DFT results

SrPd2InGa2 intermetallic (space group P-3m1) by r²SCAN -> ħω_p 5.56 eV, rms electron group velocity at EF 9.33 ×10⁵ m/s, figure of merit ρ0λ 15.5 ×10⁻¹⁶ Ω m², lowest Drude plasma frequency 1.97 eV, largest principal plasma frequency 6.66 eV, resistivity–mean free path product along the best axis 11.1 ×10⁻¹⁶ Ω m²
titanium molybdenum gallium carbide (Ti3MoGa2C2) (space group P3m1) by r²SCAN -> ħω_p 2.41 eV, rms electron group velocity at EF 3.74 ×10⁵ m/s, figure of merit ρ0λ 34.6 ×10⁻¹⁶ Ω m², lowest Drude plasma frequency 1.47 eV, largest principal plasma frequency 2.77 eV, resistivity–mean free path product along the best axis 26.8 ×10⁻¹⁶ Ω m²
HfZr2Ni2Pd2As4 (space group Pm) by r²SCAN -> ħω_p 0.98 eV, rms electron group velocity at EF 2.36 ×10⁵ m/s, figure of merit ρ0λ 131 ×10⁻¹⁶ Ω m², lowest Drude plasma frequency 0.72 eV, largest principal plasma frequency 1.09 eV, resistivity–mean free path product along the best axis 99.2 ×10⁻¹⁶ Ω m²
Pd2Pt8Zn intermetallic (space group C2/m) by r²SCAN -> ħω_p 3.60 eV, rms electron group velocity at EF 2.53 ×10⁵ m/s, figure of merit ρ0λ 11.3 ×10⁻¹⁶ Ω m², lowest Drude plasma frequency 3.23 eV, largest principal plasma frequency 3.81 eV, resistivity–mean free path product along the best axis 10.2 ×10⁻¹⁶ Ω m²
Y2Co5Ga4 intermetallic (space group Fmmm) by r²SCAN -> ħω_p 2.77 eV, rms electron group velocity at EF 3.34 ×10⁵ m/s, figure of merit ρ0λ 23.3 ×10⁻¹⁶ Ω m², lowest Drude plasma frequency 2.63 eV, largest principal plasma frequency 3.04 eV, resistivity–mean free path product along the best axis 22.1 ×10⁻¹⁶ Ω m²
Ti5Co intermetallic (space group P63/mmc) by r²SCAN -> ħω_p 2.45 eV, rms electron group velocity at EF 1.82 ×10⁵ m/s, figure of merit ρ0λ 16.4 ×10⁻¹⁶ Ω m², lowest Drude plasma frequency 2.33 eV, largest principal plasma frequency 2.50 eV, resistivity–mean free path product along the best axis 15.8 ×10⁻¹⁶ Ω m²
rubidium plutonium tantalum oxide (Rb2PuTa2O7) (space group I4/mmm) by r²SCAN+U -> ħω_p 2.03 eV, rms electron group velocity at EF 2.50 ×10⁵ m/s, figure of merit ρ0λ 49.9 ×10⁻¹⁶ Ω m², lowest Drude plasma frequency 0.02 eV, largest principal plasma frequency 2.48 eV, resistivity–mean free path product along the best axis 33.2 ×10⁻¹⁶ Ω m²
Ag6Au5Zn (space group C2/m) by r²SCAN -> ħω_p 7.78 eV, rms electron group velocity at EF 12.1 ×10⁵ m/s, figure of merit ρ0λ 10.1 ×10⁻¹⁶ Ω m², lowest Drude plasma frequency 7.16 eV, largest principal plasma frequency 8.38 eV, resistivity–mean free path product along the best axis 8.99 ×10⁻¹⁶ Ω m²
Zr4PtAl intermetallic (space group I422) by r²SCAN -> ħω_p 2.49 eV, rms electron group velocity at EF 2.28 ×10⁵ m/s, figure of merit ρ0λ 20.6 ×10⁻¹⁶ Ω m², lowest Drude plasma frequency 1.82 eV, largest principal plasma frequency 3.47 eV, resistivity–mean free path product along the best axis 12.1 ×10⁻¹⁶ Ω m²
silver arsenide (Ag7As) (space group Fm-3m) by r²SCAN -> ħω_p 6.08 eV, rms electron group velocity at EF 10.2 ×10⁵ m/s, figure of merit ρ0λ 13.8 ×10⁻¹⁶ Ω m²
Ca7Pd3 intermetallic (space group P63mc) by r²SCAN -> ħω_p 2.46 eV, rms electron group velocity at EF 3.40 ×10⁵ m/s, figure of merit ρ0λ 29.7 ×10⁻¹⁶ Ω m², lowest Drude plasma frequency 2.08 eV, largest principal plasma frequency 3.08 eV, resistivity–mean free path product along the best axis 20.0 ×10⁻¹⁶ Ω m²
PaNiRh2 intermetallic (space group P4/mmm) by r²SCAN -> ħω_p 4.56 eV, rms electron group velocity at EF 4.07 ×10⁵ m/s, figure of merit ρ0λ 12.1 ×10⁻¹⁶ Ω m², lowest Drude plasma frequency 4.26 eV, largest principal plasma frequency 4.70 eV, resistivity–mean free path product along the best axis 11.1 ×10⁻¹⁶ Ω m²